Task: estimate the ωB97M-V/SMD//B3LYP-D4 result for the aqueous cleavage of the Si-C bond of Si(OH)-CH2 at a corner of the cage Si4(CH2)6, whose other corners bear H (a cluster model of SiC) by acid hydrolysis with H3O⁺ (3 more waters included explicitly, 1 mol dm⁻³ etchant, proceeds dissociatively) (remark: this method missed its lab check; probably too high, as the hydronium must stay beside the bond).
Answer: reactant complex (RC) electronic energy relative to infinitely separated reactants -36.7 kJ/mol, electronic energy of the first transition state relative to the separated reactants (Si-C breaks and 3 H transfers) 98.1 kJ/mol, electronic energy of the intermediate relative to the separated reactants (with the bond broken and nothing in its place) 15.4 kJ/mol and electronic energy ΔE of the product complex referenced to the free reactants -102.1 kJ/mol

Task: estimate the CCSD(T)//ωB97X-D3(BJ) result for the gas-phase ligand-exchange reaction ZrH<sub>2</sub>Cl<sub>2</sub> + BH<sub>3</sub> → ZrH<sub>3</sub>Cl + BH<sub>2</sub>Cl (remark: not checked against measurements).
Answer: ΔH<sub>rxn</sub> at 298 K 126.1 kJ/mol